Computed values

monoclinic Sc<sub>6</sub>AsSe<sub>2</sub>S<sub>3</sub> (space group C2/m) by r2SCAN => plasma frequency ω<sub>p</sub> 3.66 eV, Fermi velocity v<sub>F</sub> (rms) 4.69 ×10⁵ m/s, electrical resistivity times electron MFP 18.4 ×10⁻¹⁶ Ω m², smallest principal plasma frequency 2.96 eV, ω<sub>p</sub>,max 3.98 eV, resistivity–mean free path product along the best axis 15.9 ×10⁻¹⁶ Ω m²
cubic La<sub>4</sub>PtIn<sub>12</sub> intermetallic (space group Im-3m) by r2SCAN => plasma frequency ω<sub>p</sub> 3.04 eV, Fermi velocity v<sub>F</sub> (rms) 5.71 ×10⁵ m/s, electrical resistivity times electron MFP 32.6 ×10⁻¹⁶ Ω m²
tetragonal Ho<sub>2</sub>Pd<sub>2</sub>Pb intermetallic (space group P4/mbm) by r2SCAN => plasma frequency ω<sub>p</sub> 4.38 eV, Fermi velocity v<sub>F</sub> (rms) 5.75 ×10⁵ m/s, electrical resistivity times electron MFP 16.1 ×10⁻¹⁶ Ω m², smallest principal plasma frequency 3.74 eV, ω<sub>p</sub>,max 5.44 eV, resistivity–mean free path product along the best axis 12.2 ×10⁻¹⁶ Ω m²
tetragonal Mg<sub>2</sub>PtAu intermetallic (space group P4/mmm) by r2SCAN => plasma frequency ω<sub>p</sub> 7.29 eV, Fermi velocity v<sub>F</sub> (rms) 10.4 ×10⁵ m/s, electrical resistivity times electron MFP 10.4 ×10⁻¹⁶ Ω m², smallest principal plasma frequency 6.86 eV, ω<sub>p</sub>,max 8.09 eV, resistivity–mean free path product along the best axis 9.62 ×10⁻¹⁶ Ω m²
ErFe6Ge6 (space group P6/mmm) by r2SCAN => plasma frequency ω<sub>p</sub> 2.37 eV, Fermi velocity v<sub>F</sub> (rms) 2.75 ×10⁵ m/s, electrical resistivity times electron MFP 25.5 ×10⁻¹⁶ Ω m², smallest principal plasma frequency 2.25 eV, ω<sub>p</sub>,max 2.60 eV, resistivity–mean free path product along the best axis 23.1 ×10⁻¹⁶ Ω m²
tetragonal Y<sub>5</sub>Rh<sub>2</sub>In intermetallic (space group I4/mcm) by r2SCAN => plasma frequency ω<sub>p</sub> 2.22 eV, Fermi velocity v<sub>F</sub> (rms) 2.44 ×10⁵ m/s, electrical resistivity times electron MFP 26.7 ×10⁻¹⁶ Ω m², smallest principal plasma frequency 2.17 eV, ω<sub>p</sub>,max 2.31 eV, resistivity–mean free path product along the best axis 24.0 ×10⁻¹⁶ Ω m²
monoclinic La<sub>4</sub>Mg<sub>5</sub>Co<sub>2</sub> intermetallic (space group P2/m) by r2SCAN => plasma frequency ω<sub>p</sub> 2.94 eV, Fermi velocity v<sub>F</sub> (rms) 3.41 ×10⁵ m/s, electrical resistivity times electron MFP 21.0 ×10⁻¹⁶ Ω m², smallest principal plasma frequency 2.56 eV, ω<sub>p</sub>,max 3.41 eV, resistivity–mean free path product along the best axis 16.5 ×10⁻¹⁶ Ω m²
orthorhombic Mg<sub>5</sub>Pd<sub>2</sub>Zn<sub>5</sub> intermetallic (space group Immm) by r2SCAN => plasma frequency ω<sub>p</sub> 5.87 eV, Fermi velocity v<sub>F</sub> (rms) 9.31 ×10⁵ m/s, electrical resistivity times electron MFP 14.0 ×10⁻¹⁶ Ω m², smallest principal plasma frequency 5.25 eV, ω<sub>p</sub>,max 6.73 eV, resistivity–mean free path product along the best axis 11.0 ×10⁻¹⁶ Ω m²